With BEEF-vdW on rescaled rev-vdW-DF2 geometries, we obtain for inward diffusion of S at the Si/Ti-terminated C54-TiSi2(131) surface (axes a < b < c, 1.4 S atoms/nm², from its most stable site on the surface to that 2.15 to 4.3 Å deep) (remark: not checked against measurements; the saddle leads to a state with a displaced host atom) an energy barrier for the entire pathway, neglecting zero-point vibrational energy of 5.41 eV.